Calculated properties

[LAK on r2SCAN geometries] amorphous indium gallium zinc oxide with an atomic ratio of In:Ga:Zn = 1:4:1, H atom (neighbours Zn at 1.72 Å (which has 3 O), Zn at 1.73 Å (3 O), In at 2.36 Å (5 O); nearest O at 2.63 and 2.69 Å) at an O vacancy holding two H (charge 0; as two H on metals; the missing O was bonded to 1 In, 1 Ga and 2 Zn; nearest metals Zn at 1.9 Å, Zn at 2.0 Å, In at 2.2 Å, Ga at 2.3 Å and Ga at 3.6 Å) (remark: such values missed their lab check, which had only other elements; a learned potential made the glass; includes a lasting rearrangement of the glass): quadrupolar coupling C_Q(²H) = -0.041 MHz, quadrupolar asymmetry parameter η_Q = 0.53
[rev-vdW-DF2] SiH2Cl2 adsorbed on Si-terminated CoSi2(111) precovered with 9.0 Cl per nm², lateral cell area: 1.12 nm² (remark: the surface itself rearranges; may include a further rebuilding of the surface): net Bader charge of the adsorbate = 0.01 e, ΔΦ_ads = -0.15 eV, maximum harmonic vibrational wavenumber of the adsorbate = 2215 1/cm
[PBEsol ΔSCF on r2SCAN geometries] TiN(001)/m-HfO2(010)/TiN(001) (+7.5 O/nm²), added O atom (bonded to 4 Ti at 2.01 to 2.31 Å; 0.3 Å into the electrode from the electrode's outer plane) at O on N's site (0.3 Å into the electrode from the electrode's outer plane) in a stack (remark: atoms' shifts narrowly missed their lab check; one small model of the interface; the shift's zero is unsure by a few tenths of an eV; includes this model's interface dipole): O 1s binding energy minus its mean over atoms 3 to 5.5 Å from the metal in monoclinic HfO2(010) without the defect = -0.41 eV, initial-state component of the O 1s CLS vs. the mean line in pristine m-HfO2(010) at 3–5.5 Å from the metal = 0.62 eV, O 1s final-state shift relative to the mean line of defect-free monoclinic HfO2(010) between 3 and 5.5 Å from the metal = -1.03 eV
[r2SCAN ΔSCF on r2SCAN+rVV10 geometries] hydroxylated monoclinic HfO2(001) surface (7.6 bridging OH/nm²), surface Hf atom (bonded to 6 O, and to N of the adsorbate; 1.1 Å below the adsorbate-free surface's top heavy atom) beside intact adsorbed HNMe2, adsorbed at a surface density of 0.95 × 10¹⁴ per cm² (remark: its lab check passed, but had no case like this; its calibration, in a metal, may not carry over; less sure for a transition metal in a compound): Hf 4f7/2 BE (vs. E_vac of the adsorbate-free surface, one-point calibration to experiment) = 21.37 eV
[rev-vdW-DF2] hydroxylated (0001) surface of α-Al2O3 at a bridging OH coverage of 15.3 nm⁻², band of the antisymmetric deformation of SiH3 bonded to O (mixed with the O-Si stretch of SiH3 bonded to O; 2 modes per cell) at the reacting site after the step O-H* + SiH3(NSi2H6) → O-SiH3* + disilazane, A_cell = 1.4 nm² (remark: not checked against measurements; the product may have lower forms): infrared intensity I_⊥ (per cell, field perpendicular to the surface plane) = 90 km/mol
[PBE0-D3(BJ)/SMD//B3LYP-D4] aqueous cleavage of the Si-O bond of Si(OH)2-O in the ring Si(OH)2O(SiH2O)3 (a cluster model of SiO2) by F⁻ with NH4⁺, reactants plus 3 explicit H2O, preformed etchant complex conc. 1 M, associative mechanism (remark: this method missed its lab check): free energy of the pre-reaction complex with respect to the isolated reactants at 25 °C = 8.5 kJ mol⁻¹, G_rel of the 1st TS (forming Si–F bond, 25 °C, zero at separated reactants) = 41.4 kJ mol⁻¹, G(adduct intermediate) − G(separated reactants) at 25 °C = 27.0 kJ mol⁻¹, ΔG_TS2 relative to the free reactants (Si-O breaking, T = 25 °C) = 60.7 kJ mol⁻¹, free energy of the product complex with respect to the isolated reactants at 25 °C = 21.8 kJ mol⁻¹
[RPBE on PBEsol geometries] tantalum metal (Ta) (space group Im-3m, cubic), Os on Ta's site at the 1/2⟨111⟩ edge dislocation, dislocation with b = 1/2⟨111⟩ lying along ⟨112⟩ in the (110) slip plane, defect–image distance 8.0 Å along the line (remark: the same calculation in r2SCAN missed its lab check): segregation energy to the dislocation, sign chosen so that positive means attraction = 0.14 eV
[PBE0-D3(BJ)//ωB97X-D3(BJ)] reactant complex (RC) of the oxidative addition NiCl2(g) + SiHCl3(g) → NiH(SiCl3)Cl2(g), triplet electronic state (remark: not checked against measurements): enthalpy minus the summed enthalpies of the isolated reactants, all at 298 K = -33.3 kJ mol⁻¹
[DLPNO-CCSD(T)/CBS//B3LYP-D4 plus ωB97M-V/SMD solvation] the aqueous reaction NH2OH + [SiH2(OH)(BH3)]⁻ → SiH2(OH)(ONH2) + [BH4]⁻, undissociated molecules at 1 mol/L in pure water, no explicit solvent (remark: checked against only a few measurements; continuum solvation is poor at so high a charge): Gibbs free energy of reaction at 25 °C = -89.8 kJ mol⁻¹
[r2SCAN+rVV10] amorphous Nb2O5, reaction Nb-O + H2S → Nb-SH + H-O of one molecule with one Nb-O bond, at one 1.94 Å bond picked as typical, with the attacked Nb bonded to 7 O, and the leaving O to 2 Nb at an angle of 166° to the bond, with the molecule beside it, before it reacts (remark: a learned potential made the glass): Nb–O distance (attacked atom to leaving atom) = 1.99 Å, interatomic distance from the attacked Nb center to the S of the reacting molecule = 2.65 Å, internuclear distance r from the transferred H to the S of the attacking molecule = 1.34 Å, internuclear distance r from the migrating H to the leaving-group O = 2.52 Å
[HSE06 on r2SCAN geometries] amorphous GaZnO_x (Ga/Zn = 2/1), Zn atom (bonded to 4 O; 3.92 Å from the defect) at interstitial H (charge -1; as a hydroxyl; nearest metals Ga at 2.4 Å, Ga at 2.4 Å, Ga at 2.7 Å, Zn at 2.8 Å and Ga at 3.1 Å) (remark: such values missed their lab check; a learned potential made the glass; metals trap two of the electrons; includes a lasting rearrangement of the glass): zinc-67 quadrupolar coupling C_Q = -11.9 MHz
[PBE0-D3(BJ)/SMD//B3LYP-D4] aqueous oxidation of the Si-Si bond of SiF3-SiH2BH3⁻ (a cluster model of boron-doped silicon) by peracetic acid, stepwise oxidative pathway, 1 M etchant, 3 added explicit waters (remark: this method missed its lab check; the change with temperature is unreliable): per-bond log10 TST rate (rate in s⁻¹) for 1 M etchant at T = 80 °C = 2.9